Calculated properties

PBE+D3 predicts that rhombohedral Br1 Cu2 Se1(11-20) surface (R3m) (film 3.9 angstroms in thickness) has a surface energy per unit area of 0.47 J m-2.

DFT-LDA gives the (010) surface of MgZnO2 (Cm) (5.0 Å film) an electron affinity χ of 3.97 eV.